Q: What does HSE06 give for zinc- and hafnium-codoped wurtzite Al0.67Sc0.33N, with 2.08% and 2.08% of cation sites occupied, respectively (stress-free, one quasi-random Al30Sc16HfZnN48 cell, single domain) (remark: not checked against measurements)?
A: The piezoelectric tensor component e33 is 2.63 C m⁻², the piezoelectric tensor component e31 is -0.72 C m⁻², the piezoelectric tensor component e15 is -0.23 C m⁻² and the piezoelectric stress constant e31,f of a clamped thin film is -2.47 C m⁻².

Q: What does r2SCAN+rVV10 give for substoichiometric polar Pca2_1 Hf0.5Zr0.5O2 with uncompensated oxygen vacancies occupying 3.12% of the O sublattice ((001) film at +2% biaxial strain, one quasi-random Hf16Zr16O62 cell, single domain, axis 1 the long one and 3 along the polarization as counted from fluorite) (remark: not checked against measurements)?
A: The piezoelectric tensor component e33 is -2.45 C m⁻², the piezoelectric tensor component e31 is -2.51 C m⁻², the piezoelectric tensor component e32 is -1.88 C m⁻², the piezoelectric tensor component e15 is -0.48 C m⁻² and the piezoelectric tensor component e24 is 0.51 C m⁻².

Task: estimate the r2SCAN result for wurtzite Al0.75Sc0.25N with Zn on 8.33% of the cation sites and Hf on 8.33% of the cation sites (stress-free, one quasi-random Al28Sc12Hf4Zn4N48 cell, single domain) (remark: not checked against measurements).
Answer: piezoelectric tensor component e33 2.46 C m⁻², piezoelectric tensor component e31 -0.68 C m⁻², piezoelectric tensor component e15 -0.26 C m⁻² and piezoelectric stress constant e31,f of a clamped thin film -2.21 C m⁻²

Q: What does r2SCAN+rVV10 give for the polar Pca2₁ phase of Hf0.5Zr0.5O2 with 3.12 cat.% Mg and compensating vacancies on 1.56% of O sites ((001) film at -2% biaxial strain, one quasi-random Zr16Hf15MgO63 cell, single domain, axis 1 the long one and 3 along the polarization as counted from fluorite) (remark: not checked against measurements; functionals disagree widely)?
A: The piezoelectric tensor component e33 is -0.65 C m⁻².

Q: What does PBEsol give for polar orthorhombic (space group No. 29) ZrO2 co-substituted with Y (3.12% of cation sites) and Ga (3.12% of cation sites) plus compensating O-site vacancies (1.56% of O sites) (stress-free, one quasi-random Zr30YGaO63 cell, single domain, axis 1 the long one and 3 along the polarization as counted from fluorite) (remark: not checked against measurements)?
A: The piezoelectric tensor component e33 is -1.26 C m⁻², the piezoelectric tensor component e31 is -1.06 C m⁻², the piezoelectric tensor component e32 is -1.55 C m⁻², the piezoelectric tensor component e15 is -0.13 C m⁻² and the piezoelectric tensor component e24 is 0.82 C m⁻².

Task: estimate the LDA result for wurtzite Al0.67Sc0.33N doped with 16.7% La on the cation sites ((0001) film at +1% biaxial strain, one quasi-random Al24Sc16La8N48 cell, single domain) (remark: not checked against measurements).
Answer: piezoelectric tensor component e33 2.56 C m⁻², piezoelectric tensor component e31 -0.71 C m⁻², piezoelectric tensor component e15 -0.46 C m⁻² and piezoelectric stress constant e31,f of a clamped thin film -2.41 C m⁻²

Task: estimate the r2SCAN result for polar o-HfO2 (Pca21) with 12.5% La on the cation sublattice in adjacent-site clusters and 3.12% compensating vacancies on the O sublattice (stress-free, Hf28La4O62 cell, single domain, axis 1 the long one and 3 along the polarization as counted from fluorite) (remark: not checked against measurements; the polar phase is strongly distorted; functionals disagree widely).
Answer: piezoelectric tensor component e33 -0.84 C m⁻²

Q: What does HSE06 give for wurtzite AlN with Be on 8.33% of the cation sites and O on 8.33% of the anion sites (stress-free, one quasi-random Al44Be4N44O4 cell, single domain) (remark: not checked against measurements)?
A: The piezoelectric tensor component e33 is 1.61 C m⁻², the piezoelectric tensor component e31 is -0.41 C m⁻², the piezoelectric tensor component e15 is -0.25 C m⁻² and the piezoelectric stress constant e31,f of a clamped thin film is -0.85 C m⁻².

Task: estimate the r2SCAN+rVV10 result for polar orthorhombic (space group No. 29) HfO2 co-substituted with Gd (6.25% of cation sites) and Sc (6.25% of cation sites) plus compensating O-site vacancies (3.12% of O sites) (stress-free, one quasi-random Hf28Gd2Sc2O62 cell, single domain, axis 1 the long one and 3 along the polarization as counted from fluorite) (remark: not checked against measurements).
Answer: piezoelectric tensor component e33 -1.16 C m⁻², piezoelectric tensor component e31 -0.97 C m⁻², piezoelectric tensor component e32 -1.27 C m⁻², piezoelectric tensor component e15 -0.07 C m⁻² and piezoelectric tensor component e24 0.59 C m⁻²

Q: What does PBEsol give for substoichiometric polar Pca2_1 Hf0.5Zr0.5O2 with uncompensated oxygen vacancies occupying 1.56% of the O sublattice (stress-free, one quasi-random Hf16Zr16O63 cell, single domain, axis 1 the long one and 3 along the polarization as counted from fluorite) (remark: not checked against measurements)?
A: The piezoelectric tensor component e33 is -1.61 C m⁻², the piezoelectric tensor component e31 is -1.44 C m⁻², the piezoelectric tensor component e32 is -1.56 C m⁻², the piezoelectric tensor component e15 is -0.22 C m⁻² and the piezoelectric tensor component e24 is 0.72 C m⁻².

Task: estimate the HSE06 result for indium- and gadolinium-codoped wurtzite AlN, with 4.17% and 4.17% of cation sites occupied, respectively (stress-free, one quasi-random Al44In2Gd2N48 cell, single domain) (remark: not checked against measurements).
Answer: piezoelectric tensor component e33 1.53 C m⁻², piezoelectric tensor component e31 -0.61 C m⁻², piezoelectric tensor component e15 -0.34 C m⁻² and piezoelectric stress constant e31,f of a clamped thin film -1.10 C m⁻²

Task: estimate the HSE06 result for polar orthorhombic (Pca2_1) HfO2, Mo on 6.25% of cation sites, compensating cation vacancies on 3.12% of cation sites (stress-free, one quasi-random Hf29Mo2O64 cell, single domain, axis 1 the long one and 3 along the polarization as counted from fluorite) (remark: not checked against measurements).
Answer: piezoelectric tensor component e33 -1.90 C m⁻², piezoelectric tensor component e31 -3.39 C m⁻², piezoelectric tensor component e32 -2.29 C m⁻², piezoelectric tensor component e15 -0.52 C m⁻² and piezoelectric tensor component e24 0.29 C m⁻²